{"compound": "Zn₆SSe₅", "space_group": "P3m1, No. 156", "method": "LAK", "remark": "doubtful: it includes the strain energy of another functional's geometry", "formation energy [eV per atom]": -0.93}
{"compound": "CuCrSO₅", "space_group": "C2/m, No. 12", "method": "DFT (r2SCAN)", "maximum local spin moment [μB]": 2.950}
{"compound": "Rb₄GeS₄", "space_group": "P4̄3m, No. 215", "system": "-1.5% biaxial strain in the (001) plane", "method": "DFT (PBEsol)", "average volume per atom [Å3/atom]": 30.7}
{"compound": "W3Re", "space_group": "Immm", "system": "+4.5% uniaxial strain along [001], other dimensions held", "method": "MACE-MPA-0 (machine-learned potential)", "lowest q = 0 optical phonon frequency ν_opt (minus sign if imaginary) [cm^-1]": 72.28}
{"compound": "NaLaSn₂O₆", "space_group": "Imm2, No. 44", "system": "at 12 GPa", "method": "PBEsol+D3(BJ)", "remark": "doubtful: it includes the strain energy of another functional's geometry", "enthalpy relative to the P4/mmm phase [meV/atom]": -65.44}
{"compound": "AgLi₃H₈N₄", "space_group": "I4̄, No. 82", "method": "DFT-LDA", "calculated smallest valence-to-conduction band gap at the same k-point [eV]": 2.055}
{"compound": "Sn₂ZrNbO₆", "space_group": "R3m, No. 160", "method": "MACE-MPA-0 (machine-learned potential)", "B0 [GPa]": 94}
{"compound": "ordered Cd₀.₅Hg₀.₅S₀.₅Se₀.₅", "space_group": "P3m1, No. 156", "system": "+1.6% uniaxial strain along [0001]", "method": "DFT-LDA", "lowest q = 0 optical phonon frequency ν_opt (minus sign if imaginary) [cm^-1]": 28.64}
{"compound": "CdHgZnTe₃", "space_group": "P3m1, No. 156", "method": "DFT (PBE)", "formation energy [eV per atom]": -0.35}
{"compound": "cadmium tin diphosphide", "space_group": "P3m1, No. 156", "system": "+1% uniaxial strain along [11-20]", "method": "DFT (PBEsol)", "unit-cell edge length a [Å]": 4.142, "c [Å]": 6.787, "calculated density [g/cm^3]": 4.787, "mean nearest-neighbour distance [Å]": 2.502, "minimum first-shell distance around Cd [Å]": 2.486, "first-shell Cd bond distance (max.) [Å]": 2.634, "measured": "unstrained CdSnP2 (chalcopyrite, I-42d): density = 4.86 g/cm³ (from lattice constants)"}
{"compound": "PbCdTe₂", "space_group": "P3m1, No. 156", "method": "DFT-LDA", "remark": "doubtful", "harmonic average of the effective mass of holes over crystal directions [m0]": 0.416}
{"compound": "HfSSe", "space_group": "P3m1", "system": "+1.5% uniaxial strain along [0001]", "method": "PBE+D3(BJ)", "average Poisson strain [%]": -0.071}
{"compound": "Ni3S4", "space_group": "Fd-3m", "method": "DFT (PBEsol)", "calculated density [g/cm^3]": 5.016, "mean nearest-neighbour distance [Å]": 2.180, "unit-cell edge length a [Å]": 9.306, "S-site bond length averaged over the 4 nearest neighbours [Å]": 2.226, "measured": "density = 4.7458 g/cm³ (300 K), a = 9.48 Å"}
{"compound": "Hg3ZnTe4", "space_group": "P-4m2", "system": "+1.2% biaxial strain in the (001) plane", "method": "hybrid DFT (HSE06)", "calculated electronic band gap [eV]": 0.26}
{"compound": "ScAgBr₄", "space_group": "P2/m, No. 10", "method": "PBE+D3(BJ)", "unit-cell edge length a [Å]": 6.203, "b lattice parameter [Å]": 3.893, "c [Å]": 7.006, "calculated density [g/cm^3]": 4.638, "mean nearest-neighbour distance [Å]": 2.681, "β angle of the conventional unit cell [°]": 91.20}
{"compound": "Ni6In2BiSb", "space_group": "Pmm2", "method": "DFT (r2SCAN)", "unit-cell edge length a [Å]": 4.197, "b lattice parameter [Å]": 5.162, "c [Å]": 7.300, "calculated density [g/cm^3]": 9.580, "mean nearest-neighbour distance [Å]": 2.502}
{"compound": "ordered Ga₀.₂₅Al₀.₇₅N", "space_group": "P3m1, No. 156", "system": "+0.8% uniaxial strain along [0001]", "method": "WC", "average volume per atom [Å3/atom]": 10.9}
{"compound": "zinc blende indium monoantimonide", "system": "+2.4% uniaxial strain along [111]", "method": "DFT (PBE)", "strain energy [meV/atom]": 4.013, "axial stress under uniaxial loading (tensile positive) [GPa]": 1.484}
{"compound": "LaTiNO₂", "space_group": "I2₁2₁2₁, No. 24", "method": "CHGNet 0.3.0 (machine-learned potential)", "energy relative to the Imma phase [meV/atom]": -23.19}
{"compound": "ordered Sn₀.₅Ge₀.₅Se₀.₂₅S₀.₅Te₀.₂₅", "space_group": "P1, No. 1", "method": "MACE-MPA-0 (machine-learned potential)", "arithmetic mean of the Voigt and Reuss shear moduli [GPa]": 10.48, "Young's modulus (Voigt–Reuss–Hill average) [GPa]": 26.43, "max. Γ phonon freq. (computed cell) [cm^-1]": 252.8, "energy measured from that of the Pm ordering with an unlike-pair fraction of 67% [meV/atom]": 1.652, "polycrystalline Poisson's ratio ν (Hill average)": 0.260, "polycrystalline longitudinal elastic wave velocity vl [km s⁻¹]": 2.539}
{"compound": "Mn₃Se₂", "space_group": "P4mm, No. 99", "system": "+4.5% shear strain between [100] and [001]", "method": "DFT (PBEsol)", "net spin moment [μB/atom]": 1.17}
{"compound": "D022 niobium trialuminide", "method": "DFT (PBE)", "remark": "without LO-TO splitting", "maximum zone-center phonon frequency (no LO-TO splitting) [cm^-1]": 352}
{"compound": "ordered YIn₀.₅Ga₀.₅O₃", "space_group": "P6̄m2, No. 187", "method": "MS2", "calculated electronic band gap [eV]": 2.41}
{"compound": "ordered Ga₀.₇₅Al₀.₂₅N", "space_group": "P4̄3m, No. 215", "system": "+2% biaxial strain in the (001) plane, other dimensions held", "method": "DFT (PBEsol)", "lowest q = 0 optical phonon frequency ν_opt (minus sign if imaginary) [cm^-1]": 186.4, "average high-frequency dielectric constant": 5.717, "orientationally averaged refractive index in the long-wavelength limit": 2.391}